First-principles data

| Crystal | Space group | System | Method | Remark | Result |
|---|---|---|---|---|---|
| fergusonite ytterbium niobate | - | 600 K | r²SCAN | - | third-order force as a percentage of the second-order force for classical thermal displacements 20; four-phonon share of heat-carrying phonon scattering in per cent 12; percentage of lattice thermal conductivity from wave-like tunnelling 20 |
| HoCuGe | P63/mmc | - | r2SCAN + SOC | The undoped crystal's own electrons and holes change the coefficient by 10 μV/K or more up to 10²¹ per cm³ at 300 K, up to 10²¹ at 600 K and up to 10²¹ at 900 K, and the second set's often at heavier doping and lower temperature too. Those values, of which some even have their sign reversed, hang on the overlap, and on giving electrons and holes the same relaxation time. r2SCAN can close a real gap. In the DFT code and without spin-orbit coupling, HSE06 gives these bands no gap | S_undoped(300 K) with DOS scattering 33 μV K⁻¹; S_undoped(600 K) with DOS scattering 43 μV K⁻¹; S_undoped(900 K) with DOS scattering 45 μV K⁻¹ |
| Zr₂Pd₂GaBi | #122 | 300 K | r²SCAN | - | median free path ℓ of the phonons that carry heat 89 nm; median heat-carrier speed 2.3 km/s; median τph (heat carriers) 28 ps |
| yttrium oxyselenide (Y₂O₂Se) | #194 | - | r²SCAN | - | position of the strongest infrared absorption band 360 1/cm; integrated IR intensity (strongest peak) 2137 km/mol; total infrared absorption intensity 3785 km/mol; frequency of the highest polar LO mode 566 1/cm |